Simulation summary

Within HSE06, Y on Al's site next to Zn on Al's site in α-Al2O3 (R-3c) (charge 0, spin 1/2, about C1 symmetry, nucleus: O with 3 Al at 1.87 to 1.98 Å, with the most spin) is found to have an oxygen-17 hyperfine interaction tensor eigenvalue closest to zero of 57.7 MHz, an oxygen-17 hyperfine interaction tensor eigenvalue with the middle absolute value of 57.9 MHz, a principal component of A(¹⁷O) with the largest absolute value of -268 MHz and a core contribution to the ¹⁷O Fermi contact term of 91.6 MHz.